Calculated properties

At the PBE0-D3(BJ) level, the gas-phase reaction Si(CH3)3(OC(CF3)(CHC(CF3)(O))) → Si(CH2)(CH3)(OC(CF3)(CHC(CF3)(O))) + CH4 (remark: the same calculation in ωB97M-V missed its lab check on main-group barriers) shows an activation enthalpy at 298 K (one step) of 330.7 kJ/mol and an Eyring activation entropy at 298 K and 1 bar (single step) of -24 J/(mol K).
At the HSE06 level, oxygen vacancy (V_O) close to the interface between amorphous Al2O3 and amorphous InGaZnO4 (1.2 Å into the amorphous Al2O3 from interface 1, total charge +1, reaction: H in the O vacancy → the vacancy + H on a nearby anion) (remark: one path at one site in one model; the reactants have a lower arrangement; the products have a lower arrangement; not checked against measurements) shows a reaction energy (negative = exothermic) of 0.93 eV.
At the r2SCAN level, an O atom (bonded to 3 In; 2.81 Å from the defect) at an O vacancy holding one H (charge +1; as H on metal; the missing O was bonded to 3 In; nearest metals In at 2.0 Å, In at 2.3 Å, In at 2.4 Å, In at 3.1 Å and In at 3.6 Å) in amorphous In-Ga-Zn-O (In:Ga:Zn = 10:1:1) (remark: such values missed their lab check; a learned potential made the glass) shows a ¹⁷O C_Q of 4.23 MHz and a quadrupolar asymmetry parameter η_Q of 0.44.
At the r2SCAN level, an O vacancy holding one H in amorphous In-Ga-Zn oxide (In:Ga:Zn = 1:4:1) (remark: a learned potential made the glass; not checked against measurements; leaves out levels buried in the valence band; some of its traps are shallow in r2SCAN, and may ionise in a larger cell) shows a standard deviation among sites of the filled Kohn-Sham defect level, charge state -1 of 0.39 eV.
At the rev-vdW-DF2 level, the reaction SiBr3CH3* → SiBr2CH3* + Br* on Si-terminated tetragonal WSi2(112) shows a silicon-bromine distance in the activated complex (bond being broken) of 2.35 Å, a magnitude of the imaginary vibrational wavenumber at the saddle point, slab kept rigid of 52 cm^-1, a net Bader charge of the adsorbate at the transition state of -0.27 e and a ZPVE correction to the forward barrier height of -0.03 eV.
At the PBE0-D3(BJ)//ωB97X-D3(BJ) level, the gas-phase dissociative ionization e⁻ + LuMe → Lu + CH3⁺ + 2 e⁻ (remark: not checked against measurements; an atom's spin-orbit lowering may be too small) shows a thermochemical threshold E_th(0 K) of 13.09 eV.
At the HSE06 on r2SCAN geometries level, an O atom (bonded to 1 In, 2 Ga and 1 Zn; 2.88 Å from the defect) at an O vacancy holding two H (charge +2; as one H on metal and a hydroxyl; the missing O was bonded to 3 In and 1 Zn; nearest metals In at 2.1 Å, In at 2.1 Å, In at 2.6 Å, Zn at 2.7 Å and Ga at 3.2 Å) in amorphous InGaZnO4 (cooled at 3 K/ps) (remark: such values missed their lab check; a learned potential made the glass) shows a ¹⁷O C_Q of -2.05 MHz.
According to r2SCAN+rVV10, the reaction Si-O + HF → Si-F + H-O of one molecule with one Si-O bond in organosilicate glass (SiCOH) with one methyl group to each Si (modelled as Si22C22O33H66) (at one 1.63 Å bond picked as typical, with the attacked Si bonded to 3 O and 1 C, and the leaving O to 2 Si at an angle of 133° to the bond, with the molecule beside it, before it reacts) (remark: the glass is a bond-switching model) has a Bader charge on Si at the site of attack of 3.14 e, a Bader charge on the leaving O atom of -1.63 e, a Bader charge on the F atom of the molecule of -0.80 e and an atoms-in-molecules (AIM) net charge of the transferred hydrogen of 0.76 e.
At the PBE0-D3(BJ)//ωB97X-D3(BJ) level, gaseous Ta(NEt2) (name: (diethylamido)tantalum) (remark: the singlet is spin-contaminated, so the true gap is probably about twice this) shows a singlet–triplet splitting ΔE_ST (singlet minus triplet, no ZPE) of 0.33 eV.
At the r2SCAN level, epsilon-zirconium dihydride (geometry optimized at the r²SCAN level) shows an average carrier speed at the Fermi level of 5.51 ×10⁵ m/s.
At the DLPNO-CCSD(T)/CBS//B3LYP-D4 plus ωB97M-V/SMD solvation level, the aqueous cleavage of the Si-H bond of Si(SiH3)(PH2)(OH)-H (a cluster model of silicon with phosphorus) by OH⁻ (1 M etchant, 3 more waters treated explicitly, associative channel) (remark: this method missed its lab check; the change with temperature is unreliable) shows a log₁₀(k_TST/s⁻¹) per bond (80 °C, [etchant] = 1 M) of 3.0.
According to r2SCAN+rVV10, a free-standing ZrO2 slab (parent phase: monoclinic P21/c, orientation: (-111), cation layers: 5) (4 O adsorbed as peroxide per 44 Å² cell on each surface) (remark: not checked against measurements) has a surface formation energy (mean of both faces, relative to the crystal and free O2 at 0 K) of 2.1 J m⁻², a formation energy relative to monoclinic P21/c bulk and gas-phase O2 at 0 K of 594.7 meV per cation, an energy of the peroxide-bearing film minus that of the bare film and the O2 consumed, per added O of 0.543 eV, an unsigned vacuum potential jump ΔV_vac between opposite faces of 0.00 eV and a Δ(E_vac − E_VBM) relative to the bare film (bulk VBM, mean of the two faces) of 1.65 eV.
At the r2SCAN ΔSCF on r2SCAN+rVV10 geometries level, a Hf atom (in C9H24HfN3; bonded to 3 N, and to 2 O of the surface) of the adsorbed product of the step O-H* + Hf(NEtMe)4 → O-Hf(NEtMe)3* + HNEtMe on α-cristobalite SiO2(101) with 4.9 single silanols per nm² (coverage 0.61 per nm²) (remark: not checked against measurements; the product may have lower forms; less sure for a transition metal in a compound) shows a chemical shift of the Hf 4f7/2 binding energy relative to hafnium bonded to 4 nitrogen atoms in gaseous tetrakis(ethylmethylamido)hafnium of 0.77 eV, an initial-state part of the Hf 4f7/2 shift (relative to Hf bonded to 4 N in gaseous Hf(NEtMe)4) of 1.18 eV and a final-state (screening) part of the Hf 4f7/2 shift (relative to Hf bonded to 4 N in gaseous Hf(NEtMe)4) of -0.41 eV.
At the r2SCAN+rVV10 level, a Pca2_1 HfO2(001) ferroelectric capacitor with Si-terminated NiSi2(001) electrodes under short-circuit boundary conditions (ferroelectric: 8 cation layers, single domain, electrodes: fluorite-type NiSi2 strained to the ferroelectric, interfaces: abrupt, polarization reference: cubic fluorite) (remark: not checked against measurements) shows an avg. out-of-plane polar cation–anion offset (bulk) of 0.29 Å.
At the PW6B95-D3(BJ)//ωB97X-D3(BJ) level, the gas-phase reaction SiCl(CH3)3 + Si(OH)(OSiH3)3 → Si(CH3)3(OSi(OSiH3)3) + HCl (second reactant: a molecular model of a lone silanol; surface modeled: silica) (remark: not checked against measurements) shows a reaction enthalpy ΔH_r (298 K) of -21.3 kJ/mol.
According to r2SCAN, solute Si atoms in scandium trialuminide (Al3Sc) (space group Pm-3m) (chemical-potential range limited by precipitation of the pure elements or by vacancies forming spontaneously, without other compounds as competing phases) (remark: this method missed its lab check) has a Q (V_Al mechanism, equilibrium, Al-rich, from the most stable site) of 2.49 eV and an equilibrium E_a for Al-vacancy-assisted diffusion from the ground-state site, Sc-rich of 1.84 eV.